Computed values

When C15 Pt2La (Fd-3m) is calculated with optB88-vdW, the density of states within about 0.2 eV of the Fermi level is 0.385 states/eV per atom.

We ran HSE06@PBE on KSnSb (P63mc, no. 186) and found that its calculated smallest direct gap is 0.698 eV.